Computed values

Calculations on Pt2Zn (space group Fd-3m) with SCAN+rVV10 yield a volume of 16 Å³ per atom. Calculations on Cu2ZnGeSTe3 (space group Cm) (-1.2% (001) biaxial strain) with PBEsol yield a volume of 24 Å³ per atom. Calculations on W3C2 (space group Cmcm) with r2SCAN yield a volume of 11 Å³ per atom. With rev-vdW-DF2, we obtain for TiMo3S6Te2 (space group P3m1) a volume of 20 Å³ per atom.